- C$_{22}$H$_{12}$S$_{2}$ [P2$_{1}$, monoclinic], pressure: 6 GPa: rVV10 mean electron mass 1.26 electron masses
- Fe2 Ni1 [Immm, orthorhombic]: MEAM (force field) (remark: doubtful: it relaxed to a cell whose proportions differ from the given one's by over 8%) volume 11.6 Å³ per atom
- Sc1 Se3 Y1 [P2$_{1}$/m, monoclinic]: r²SCAN (remark: doubtful) mean electron mass 0.88 electron masses
- NiPd4In [Cmmm], at 3 GPa: r²SCAN volume 14.7 Å³ per atom